Calculated properties

formula; symmetry; system; method; result
cubic ordered Ga0.875Al0.125As; F-43m, cubic; H interstitial defect, under the most favorable growth conditions for the defect; r²SCAN with HSE06 band edges; formation energy with Fermi level in mid gap 2.16 eV
half-Heusler GdPtSb(100); -; terminated by a half layer of Pt over GdSb; r2SCAN; calculated gap at face 0.00 eV